| Compound | Symmetry | Method | Result |
|---|---|---|---|
| Rb$_{2}$TeO$_{3}$ | C2/m | r2SCAN | average QTAIM atomic volume of Rb 27.2 Å³; average QTAIM atomic volume of Te 26.3 Å³; average QTAIM atomic volume of O 19.9 Å³ |
| La$_{2}$Zn$_{3}$In | Fmmm | r2SCAN | average QTAIM atomic volume of La 24.5 Å³; average QTAIM atomic volume of Zn 22.8 Å³; average QTAIM atomic volume of In 30.4 Å³ |
| Ba$_{2}$YTe$_{3}$ | C2/m | r²SCAN+rVV10 | average QTAIM atomic volume of Ba 29.3 Å³; average QTAIM atomic volume of Y 17.9 Å³; average QTAIM atomic volume of Te 49.0 Å³ |
| Cs2NbCl6 | Fm-3m | r²SCAN+rVV10 | average QTAIM atomic volume of Cs 35.3 Å³; average QTAIM atomic volume of Nb 12.0 Å³; average QTAIM atomic volume of Cl 30.6 Å³ |